| crystal | symmetry | method | result |
|---|---|---|---|
| CuOSSc | P4/nmm, #129 | HSE06 hybrid DFT | theoretical VBM–CBM gap 2.66 eV |
| Cd4La2O2Rh3 | I4/mmm, #139 | r2SCAN meta-GGA | mean atomic volume 19.6 Å3/atom |